First-principles data

SiH2OCH(CH2N(CH3)2)(CH3) adsorbed on Ni/Si-terminated NiSi(010) (axes b < a < c) by rev-vdW-DF2 → closest N(ads)–Si(surf) contact 2.20 Å, closest O(ads)–Si(surf) contact 1.88 Å, closest Si(ads)–Ni(surf) contact 2.30 Å, shortest Si(adsorbate)–Si(surface) bond length 2.36 Å, closest H(ads)–Ni(surf) contact 1.55 Å, maximum C-C bond length within the adsorbate 1.53 Å
CH<sub>3</sub>NC(CH<sub>2</sub>)NCH<sub>3</sub> adsorbed on the Si-terminated CoSi<sub>2</sub>(111) surface by rev-vdW-DF2 → closest N(ads)–Si(surf) contact 1.80 Å, closest N(ads)–Co(surf) contact 2.10 Å, carbon–carbon bond length in the adsorbate 1.35 Å, maximum C-N bond length within the adsorbate 1.49 Å